First-principles data

compound & symmetry & case & method & remark & result & experiment \\
\hline
HfSe$_{2}$ (hafnium diselenide) & Pa$\bar{3}$ & - & HSE03 & - & calculated band gap E$_{g}$ 0.4 eV & HfSe2 (P-3m1): band gap 1.1 eV \\
NbMo$_{2}$ & P$\bar{3}$m1 & +1.2% equibiaxial strain in (0001) & GGA-PBEsol & doubtful & average band velocity magnitude at E$_{F}$ 7.473 10⁵ m/s; strain energy 5.066 meV per atom & - \\
Sr$_{2}$AlNbO$_{6}$ (strontium aluminum niobate) & P4/mmm & constrained to the Sr$_{2}$ScNbO$_{6}$ lattice & optB86b-vdW & - & calculated minimum direct band gap 1.302 eV & - \\
AgBiAsI & R3m & - & PBE+D3(BJ) & - & E$_{form}$ -0.2 eV atom⁻¹ & - \\